First-principles data

Q: What does r²SCAN give for Sc3AsP2 (space group P-3m1, No. 164)?
A: The ρλ along the worst axis is 49.0 ×10⁻¹⁶ Ω m².

Q: What does r²SCAN give for AlMnV6 (space group Amm2, No. 38)?
A: The V 3d projected DOS at the Fermi level (states/eV per V atom) is 0.95, the Mn 3d projected DOS at the Fermi level (states/eV per Mn atom) is 0.71 and the Al 3p projected DOS at the Fermi level (states/eV per Al atom) is 0.33.

Task: estimate the r2SCAN+rVV10 result for Cs2SiTeSeS (space group C2/m, No. 12).
Answer: average Cs Bader charge 0.80 e, average Si Bader charge 2.05 e, average Te Bader charge -0.91 e, average Se Bader charge -1.31 e and average S Bader charge -1.42 e

Task: estimate the r²SCAN result for RaNiH4 (space group Cmcm).
Answer: reflectance at a wavelength of 450 nm 31 %, reflectance at a wavelength of 550 nm 29 %, reflectance at a wavelength of 633 nm 29 % and reflectance at a wavelength of 650 nm 28 %

Q: What does r²SCAN give for Rh2Ni2Hf3As4 (space group Pm, No. 6)?
A: The modulus of rigidity is 63.7 GPa, the tensile modulus is 168 GPa, the transverse contraction ratio is 0.32, the crystal density is 10.6 g/cc, the B is 153 GPa and the universal anisotropy is 0.16.

Task: estimate the r2SCAN + SOC result for CsRb2CrH6 (space group Fm-3m).
Answer: magnetocrystalline anisotropy constant 0.00 MJ/m³ and E_MCA 0.00 meV per magnetic atom

Task: estimate the r2SCAN+rVV10 result for SnNi2Te2 (space group P63/mmc, No. 194).
Answer: 5s-projected electron count per Te site in the occupied bands 1.9, mean energy of the filled tellurium 5s states measured from the Fermi level -11.48 eV, 5p-projected electron count per Te site in the occupied bands 4.2 and mean energy of the filled tellurium 5p states measured from the Fermi level -3.27 eV

Task: estimate the r2SCAN shifted to the HSE06 gap result for NbCs3F8 (space group P63mc, No. 186).
Answer: refractive index extrapolated to infinite wavelength 1.54, electronic contribution to the dielectric constant 2.37, n at 589 nm 1.55, optical anisotropy Δn in the long-wavelength limit 0.009, refractive-index anisotropy at 589 nm 0.009 and ν_d 67

Task: estimate the r2SCAN + SOC result for VCr2Ga (space group Ama2).
Answer: magnetocrystalline anisotropy constant 0.31 MJ/m³, E_MCA 0.036 meV per magnetic atom and spin magnetization 0.10 T

Q: What does r2SCAN+rVV10 give for NpU2Tl3Te6 (space group C2/m, No. 12)?
A: The heat of formation is -0.90 eV per atom.

Q: What does r²SCAN give for Na4Al3Ta(PO4)6 (space group P1)?
A: The computed SOC-corrected minimum direct gap is 4.06 eV.

Q: What does r²SCAN give for Zn3Ga2Se6O18 (space group P21/c, No. 14)?
A: The 3d-projected electron count per Zn site in the occupied bands is 9.9, the occupied Zn 3d band center relative to the valence band maximum is -4.50 eV, the 4s-projected electron count per Ga site in the occupied bands is 0.5, the occupied Ga 4s band center relative to the valence band maximum is -6.81 eV, the 4p-projected electron count per Ga site in the occupied bands is 0.8 and the occupied Ga 4p band center relative to the valence band maximum is -4.74 eV.

Task: estimate the r²SCAN result for Y6GaSe5 (space group C2/m).
Answer: reflectance at a wavelength of 450 nm 30 %, reflectance at a wavelength of 550 nm 29 %, reflectance at a wavelength of 633 nm 32 % and reflectance at a wavelength of 650 nm 33 %

Q: What does r2SCAN+rVV10 give for RhNaK2Cl6 (space group P-3m1, No. 164)?
A: The energy offset between the first and second valence bands is 0.00 eV.

Q: What does r²SCAN give for GaIrYLa (space group Amm2, No. 38)?
A: The 5d-projected electron count per Ir site in the occupied bands is 8.1, the mean energy of the filled iridium 5d states measured from the Fermi level is -2.47 eV, the 4s-projected electron count per Ga site in the occupied bands is 1.2, the mean energy of the filled gallium 4s states measured from the Fermi level is -6.60 eV, the 4p-projected electron count per Ga site in the occupied bands is 2.4 and the mean energy of the filled gallium 4p states measured from the Fermi level is -2.12 eV.

Q: What does r²SCAN give for K3CaHg2F9 (space group P-3m1)?
A: The average electron effective mass is 0.58 m0.